First-principles data

At the a mean-field microkinetic model on optB88-vdW//rev-vdW-DF2 (worse than guessing on published processes) level, thermal ALD of Ru on Ru(0001) from alternating pulses of (η5-C5H5)Ru(CO)2(C2H5) and O2 (doses: 10 Pa for 2 s then 100 Pa for 10 s, with 5 s purges) (remark: this model missed its lab check; the model has no sink for the precursor's carbon, so any that stays limits growth) shows a T_low of the atomic layer deposition window, scanned from 50 to 400 °C of 250 °C. At the a mean-field microkinetic model on optB88-vdW//rev-vdW-DF2 (worse than guessing on published processes) level, rhodium thermal ALD on the Rh(111) surface by alternating Rh(CH2CHCH2)(CO)2 and O3 pulses (doses: 10 Pa for 2 s then 100 Pa for 10 s, with 5 s purges) (remark: this model missed its lab check; depends on steps whose barriers are unknown; the model has no sink for the precursor's carbon, so any that stays limits growth) shows a T_low of the atomic layer deposition window, scanned from 50 to 400 °C of 175 °C.